Calculated properties

* CH6Br3MnP (P1): r2SCAN meta-GGA mean-field transition temperature T_MF 115 K, Weiss temperature θ_W -119 K
* Nb3Rh2Ir (P4/mmm), 193Ir Mössbauer spectroscopy: r2SCAN meta-GGA Ir Mössbauer ΔE_Q 0.77 mm/s, V_zz(Ir) 4.99 ×10²¹ V/m², (V_xx − V_yy)/V_zz at the Ir site 0.00
* cubic diamond (C), P on a lattice site complexed with P on a lattice site: HSE06 hybrid DFT (remark: P_C–P_C(-1) is lower with its parts further apart; shallow levels aren't counted) lowest stable charge state -1 e
* cubic MgRh2O4(100)/tetragonal Cu2ZnGeTe4(001) interface: r2SCAN+rVV10 ideal work of separation 1.37 J/m^2
* Zr2Pt2Ge (P4/mbm): r2SCAN meta-GGA V_zz(Pt) -16.4 ×10²¹ V/m², (V_xx − V_yy)/V_zz at the Pt site 0.91
* W2FeNi6 (C2/m): r2SCAN with spin–orbit coupling orbital contribution to the W magnetic moment with spins oriented along [−0.21 0 1] 0.003 μ_B, orbital contribution to the Fe magnetic moment with spins oriented along [−0.21 0 1] 0.062 μ_B, μ_orb of W (spins ∥ b) 0.009 μ_B
* TlHgIrCl6 (P312): r2SCAN+rVV10 V_zz(Ir) -0.27 ×10²¹ V/m², (V_xx − V_yy)/V_zz at the Ir site 0.00, magnitude of e²qQ/h at the Ir site 5.37 MHz, frequency of the uppermost Ir NQR line 2.69 MHz
* La3PtCu (C2/m): r2SCAN meta-GGA V_zz(Pt) -23.8 ×10²¹ V/m², (V_xx − V_yy)/V_zz at the Pt site 0.42
* MgCoFeO4 (P4_122): r2SCAN+U shifted to the HSE06 gap n_⊥c (λ = 589 nm) 2.27, RI at 589 nm (along c) 2.24
* HfSi2 on AlGaAs2(001): r2SCAN meta-GGA interfacial energy -0.04 J/m^2
* NaTeF6 (P312): r2SCAN shifted to the HSE06 gap computed absorption onset energy minus bandgap 0.26 eV, direct absorption onset at α = 10 μm⁻¹ 1.81 eV, optical absorption coefficient for vertical transitions at a wavelength of 589 nm 0.00 per μm, η_max of an ideal 0.5 μm thick solar cell (direct transitions only) 4.7 %
* Tl2Hg2NiCl8 (C2/m): HSE06 hybrid DFT computed E_g^dir 3.38 eV, computed band gap with SOC 3.35 eV